Calculated properties

[HISS] Ba2Cd (space group C2/m): D(E) averaged from about 0.4 eV below to about 0.4 eV above EF = 0.879 states/eV per atom
[DFT-PBEsol] RbKTl2Cl4 (space group P2/m): calculated band-gap energy = 3.39 eV
[DFT-HSE06] TaV5Rh2 (space group P-4m2): D(E) averaged from about 0.2 eV below to about 0.2 eV above EF = 0.426 states/eV per atom
[DFT-HSE06] FeNiZn2 (space group P4/mmm) (remark: without LO-TO splitting): top zone-centre optical mode = 246 cm^-1
[r2SCAN+D3(BJ)] TiPtS3Se (space group P3m1), +0.8% biaxial strain in the (0001) plane: lowest zone-center optical phonon frequency (negative if imaginary) = 34.81 cm^-1
[BLYP+D3(BJ)] Cs2Na2HgSb2 (space group R-3m): lowest zone-center optical phonon frequency (negative if imaginary) = 18.08 cm^-1
[PET-OMAD-S (machine-learned potential)] titanium diselenide (space group Pbcn), -0.8% isotropic strain within the (001) plane (remark: without LO-TO splitting): top zone-centre optical mode = 313 cm^-1
[DFT-PBEsol] CaAg3Ga2 (space group Cmmm), +2% biaxial strain in the (001) plane, other dimensions held (remark: doubtful): E_strained − E_unstrained = 7.717 meV atom⁻¹